First-principles data

Ca2Ni2Sn3 (space group #12) by DFT-r2SCAN => minimum Ni–Sn interatomic distance 2.60 Å, minimum Ca–Ni interatomic distance 2.98 Å
PbVO2(SeO3)F (space group #61) by DFT-r2SCAN => electric field gradient Vzz at Pb 8.04 ×10²¹ V/m², ηQ(Pb) 0.81, electric field gradient Vzz at V -6.42 ×10²¹ V/m², ηQ(V) 0.70, absolute value of the nuclear quadrupole coupling constant of vanadium 8.07 MHz, maximum vanadium nuclear quadrupole resonance (NQR) frequency 1.64 MHz